DFT results

When Hf2Zr3Al (space group Amm2) is calculated with LAK (remark: doubtful: it includes the strain energy of another functional's geometry), the E_mix (ref. Hf5Al and Zr5Al, both P-62m) is 3.400 meV/atom.